First-principles data

Within r²SCAN, IrAu2Zn6 in C2/m is found to have an elastic stiffness constant C11 of 215 GPa, an elastic stiffness constant C12 of 108 GPa, an elastic stiffness constant C13 of 95.0 GPa, an elastic stiffness constant C22 of 185 GPa, an elastic stiffness constant C23 of 150 GPa and an elastic stiffness constant C33 of 188 GPa. Within r²SCAN, Mg5Pd4Au in P4/mmm is found to have an elastic stiffness constant C11 of 109 GPa, an elastic stiffness constant C12 of 99.5 GPa, an elastic stiffness constant C13 of 94.7 GPa, an elastic stiffness constant C33 of 116 GPa, an elastic stiffness constant C44 of 62.8 GPa and an elastic stiffness constant C66 of 53.6 GPa. Within r²SCAN, YNiZn2 in Cmcm is found to have an elastic stiffness constant C44 of 45.9 GPa, an elastic stiffness constant C55 of 30.9 GPa and an elastic stiffness constant C66 of 34.5 GPa. Within r²SCAN, Ni2PdPt2 in C2/m is found to have an elastic stiffness constant C46 of -9.8 GPa. Within r²SCAN, B2SO6 in Ibam is found to have an elastic stiffness constant C11 of 146 GPa, an elastic stiffness constant C12 of 4.1 GPa, an elastic stiffness constant C13 of 5.6 GPa, an elastic stiffness constant C22 of 186 GPa, an elastic stiffness constant C23 of 90.6 GPa and an elastic stiffness constant C33 of 257 GPa. MgNiGe2O6 in C2/c was studied in r2SCAN+U, where its elastic stiffness constant C44 equals 81.6 GPa, its elastic stiffness constant C55 equals 71.4 GPa, its elastic stiffness constant C66 equals 65.6 GPa, its elastic stiffness constant C15 equals 23.4 GPa, its elastic stiffness constant C25 equals 26.2 GPa and its elastic stiffness constant C35 equals 6.2 GPa. Sc2PtAu in P4/mmm was studied in r²SCAN, where its elastic stiffness constant C11 equals 178 GPa, its elastic stiffness constant C12 equals 108 GPa, its elastic stiffness constant C13 equals 110 GPa, its elastic stiffness constant C33 equals 171 GPa, its elastic stiffness constant C44 equals 51.2 GPa and its elastic stiffness constant C66 equals 48.6 GPa. Within r²SCAN, CaLaAl2Si2 in P-3m1 is found to have an elastic stiffness constant C11 of 168 GPa, an elastic stiffness constant C12 of 53.8 GPa, an elastic stiffness constant C13 of 31.8 GPa, an elastic stiffness constant C33 of 81.9 GPa, an elastic stiffness constant C44 of 49.0 GPa and an elastic stiffness constant C14 of -0.7 GPa.